Formula	Symmetry	Case	Theory	Mean outward NN displacement Δr around the defect [Å]	Maximum host-atom displacement [Å]
SnGeSb2Te5	Cm	neutral Sb vacancy (site 1 of 2), 36-atom cell	r2SCAN	0.123	0.390
rucklidgeite (PbBi2Te4)	R-3m	neutral Pb vacancy, 28-atom cell	rVV10	-0.059	0.291
Ba2TiNbO6	#123	neutral vacant Ba site (Va_Ba), 30-atom simulation cell	PBE	0.043	0.221
MgCdSSe	P3m1	neutral Se-on-S antisite, 36-atom cell	r2SCAN	0.087	0.095
sinoite (disilicon dinitride oxide)	-	neutral vacant N site (Va_N), 30-atom simulation cell	PBEsol	-0.085	0.299
AlIn3P2As2	#6	neutral vacant Al site (Va_Al), 32-atom simulation cell	PBEsol	-0.192	0.390
Li2TaNbO6	R3	neutral Nb-on-Ta antisite, 40-atom cell	PBEsol	0.000	0.026
Hf2ZrCN2	P3m1	neutral Hf vacancy (next to 3 C and 3 N), 24-atom cell	PBEsol	0.097	0.120
GaSc5N6	#187	neutral vacant Sc site (Va_Sc) (site 2 of 3), 36-atom simulation cell	r2SCAN	0.073	0.171
TlSbPBr	#160	neutral vacant Sb site (Va_Sb), 28-atom simulation cell	PBEsol	0.092	0.113
HfRuP	P31m	neutral P vacancy (next to 6 Hf and 3 Ru), 27-atom cell	r2SCAN	-0.079	0.220
SnPtS4	#156	neutral Pt-on-S antisite (Pt_S) (site 4 of 4), 24-atom simulation cell	rev-vdW-DF2	-0.095	0.243